Formula; Symmetry; Functional; Remark; Result
MnAgP2S6; C2; r2SCAN+rVV10; -; "gap slope with pressure -26.4 meV/GPa; theoretical gap slope with log volume 0.67 eV; theoretical least direct gap slope with log volume 0.04 eV; log moment slope with log volume 0.27; hydrostatic bulk modulus 25.4 GPa"
double perovskite TiCoLa2O6; -; r2SCAN+U; -; "gap slope with pressure -14.2 meV/GPa; theoretical gap slope with log volume 2.32 eV; theoretical least direct gap slope with log volume 2.33 eV; log moment slope with log volume 0.02; hydrostatic bulk modulus 164 GPa"
C5H5CuN6O; P21/c; r2SCAN+rVV10; -; "gap slope with pressure -30.3 meV/GPa; theoretical gap slope with log volume 0.53 eV; hydrostatic bulk modulus 17.6 GPa"
AsOBr; C2; r2SCAN+rVV10; -; "gap slope with pressure -143 meV/GPa; theoretical gap slope with log volume 1.82 eV; theoretical least direct gap slope with log volume 1.82 eV; hydrostatic bulk modulus 12.7 GPa"
CdHg2MgTe4; I-42m; r2SCAN+rVV10; -; "gap slope with pressure 71.0 meV/GPa; theoretical gap slope with log volume -2.96 eV; theoretical least direct gap slope with log volume -2.96 eV; hydrostatic bulk modulus 41.7 GPa"
Ba2SrHf2O7; I4/mmm; r2SCAN meta-GGA; -; "gap slope with pressure 4.2 meV/GPa; theoretical gap slope with log volume -0.56 eV; theoretical least direct gap slope with log volume 0.33 eV; hydrostatic bulk modulus 135 GPa"
C14H18BrClN2; P-1; r2SCAN+rVV10; -; "gap slope with pressure -89.8 meV/GPa; theoretical gap slope with log volume 0.99 eV; theoretical least direct gap slope with log volume 0.92 eV; hydrostatic bulk modulus 11.1 GPa"
C12H16N4NiO4S; C2/c; r2SCAN+rVV10; -; "gap slope with pressure -63.2 meV/GPa; theoretical gap slope with log volume 1.04 eV; theoretical least direct gap slope with log volume 0.17 eV; log moment slope with log volume 0.00; hydrostatic bulk modulus 16.5 GPa"
MnB2H8; I4_1/acd; r2SCAN meta-GGA; -; "gap slope with pressure -92.4 meV/GPa; theoretical gap slope with log volume 2.75 eV; theoretical least direct gap slope with log volume 2.75 eV; log moment slope with log volume 0.07; hydrostatic bulk modulus 29.8 GPa"
C8H12CdN10O2; Cc; r2SCAN+rVV10; -; "gap slope with pressure -77.7 meV/GPa; theoretical gap slope with log volume 1.00 eV; theoretical least direct gap slope with log volume 0.87 eV; hydrostatic bulk modulus 12.8 GPa"
Sc6TeO12; R-3; r2SCAN meta-GGA; -; "gap slope with pressure 30.9 meV/GPa; theoretical gap slope with log volume -5.51 eV; theoretical least direct gap slope with log volume -5.52 eV; hydrostatic bulk modulus 178 GPa"
ZrOF2; Pnna; r2SCAN meta-GGA; -; "gap slope with pressure 21.1 meV/GPa; theoretical gap slope with log volume -0.52 eV; theoretical least direct gap slope with log volume -0.50 eV; hydrostatic bulk modulus 24.7 GPa"
Gd3ONSe2; C2/m; r2SCAN meta-GGA; -; "gap slope with pressure -26.8 meV/GPa; theoretical gap slope with log volume 1.85 eV; theoretical least direct gap slope with log volume 2.01 eV; log moment slope with log volume 0.02; hydrostatic bulk modulus 69.1 GPa"
PtCs4S; P4/mmm; r2SCAN meta-GGA; -; "gap slope with pressure 65.2 meV/GPa; theoretical gap slope with log volume -0.96 eV; theoretical least direct gap slope with log volume -0.96 eV; hydrostatic bulk modulus 14.7 GPa"
CCl2F2; Fdd2; r2SCAN+rVV10; -; "gap slope with pressure -73.0 meV/GPa; theoretical gap slope with log volume 0.67 eV; theoretical least direct gap slope with log volume 0.67 eV; hydrostatic bulk modulus 9.1 GPa"
C11H12CoN2O4; P-1; r2SCAN+rVV10; -; "gap slope with pressure -16.8 meV/GPa; theoretical gap slope with log volume 0.24 eV; theoretical least direct gap slope with log volume 0.17 eV; log moment slope with log volume 0.01; hydrostatic bulk modulus 14.4 GPa"
VSr3N3; Cmcm; r2SCAN meta-GGA; -; "gap slope with pressure -0.9 meV/GPa; theoretical gap slope with log volume 0.07 eV; theoretical least direct gap slope with log volume 1.27 eV; hydrostatic bulk modulus 76.9 GPa"
SbP4O12; P-1; r2SCAN meta-GGA; -; "gap slope with pressure -142 meV/GPa; theoretical gap slope with log volume 4.08 eV; theoretical least direct gap slope with log volume 4.13 eV; hydrostatic bulk modulus 28.8 GPa"
Sr2Bi2O2Te3; C2/m; r2SCAN+rVV10; -; "gap slope with pressure -86.1 meV/GPa; theoretical gap slope with log volume 3.14 eV; theoretical least direct gap slope with log volume 0.71 eV; hydrostatic bulk modulus 36.5 GPa"
In2ZnGeO6; R3; r2SCAN meta-GGA; -; "gap slope with pressure 30.9 meV/GPa; theoretical gap slope with log volume -4.44 eV; theoretical least direct gap slope with log volume -4.64 eV; hydrostatic bulk modulus 144 GPa"
Cr2ScYO8; F222; r2SCAN+U; -; "gap slope with pressure -0.9 meV/GPa; theoretical gap slope with log volume 0.13 eV; theoretical least direct gap slope with log volume 0.33 eV; log moment slope with log volume 0.40; hydrostatic bulk modulus 143 GPa"
Au4SiP8; I41/a; r2SCAN meta-GGA; -; "gap slope with pressure 53.6 meV/GPa; theoretical gap slope with log volume -4.01 eV; theoretical least direct gap slope with log volume -4.27 eV; hydrostatic bulk modulus 74.7 GPa"
Cu2BaF8; I-4; r2SCAN meta-GGA; -; "gap slope with pressure -16.5 meV/GPa; theoretical gap slope with log volume 0.47 eV; theoretical least direct gap slope with log volume 0.69 eV; hydrostatic bulk modulus 28.5 GPa"
Sm2OS2; P2_1/c; r2SCAN meta-GGA; 4f levels left out; "gap slope with pressure -16.4 meV/GPa; theoretical gap slope with log volume 1.51 eV; hydrostatic bulk modulus 92.2 GPa"
ScLaO2Te; Cmcm; r2SCAN meta-GGA; -; "gap slope with pressure 24.9 meV/GPa; theoretical gap slope with log volume -1.86 eV; theoretical least direct gap slope with log volume -1.60 eV; hydrostatic bulk modulus 74.5 GPa"
KHCO2; Cmcm; r2SCAN meta-GGA; -; "gap slope with pressure -52.9 meV/GPa; theoretical gap slope with log volume 1.18 eV; theoretical least direct gap slope with log volume 1.18 eV; hydrostatic bulk modulus 22.4 GPa"
SrGeN2; I-42d; r2SCAN meta-GGA; -; "gap slope with pressure 43.5 meV/GPa; theoretical gap slope with log volume -4.85 eV; theoretical least direct gap slope with log volume -4.85 eV; hydrostatic bulk modulus 111 GPa"
HfCu2Se3; C2/m; r2SCAN meta-GGA; -; "gap slope with pressure -41.5 meV/GPa; theoretical gap slope with log volume 2.10 eV; theoretical least direct gap slope with log volume 0.87 eV; hydrostatic bulk modulus 50.5 GPa"
Cu3TeS3F; R3m; r2SCAN meta-GGA; -; "gap slope with pressure -16.4 meV/GPa; theoretical gap slope with log volume 1.10 eV; hydrostatic bulk modulus 67.2 GPa"
La2ZnRuO6; R-3; r2SCAN meta-GGA; -; "gap slope with pressure -1.1 meV/GPa; theoretical gap slope with log volume 0.20 eV; theoretical least direct gap slope with log volume -0.37 eV; log moment slope with log volume 0.05; hydrostatic bulk modulus 172 GPa"
CrSr2SbO6; P2_1/c; r2SCAN+U; -; "gap slope with pressure 25.9 meV/GPa; theoretical gap slope with log volume -4.40 eV; theoretical least direct gap slope with log volume -4.79 eV; log moment slope with log volume 0.16; hydrostatic bulk modulus 170 GPa"
LaS2H; P2_1/m; r2SCAN meta-GGA; -; "gap slope with pressure -70.8 meV/GPa; theoretical gap slope with log volume 3.16 eV; theoretical least direct gap slope with log volume 3.32 eV; hydrostatic bulk modulus 44.7 GPa"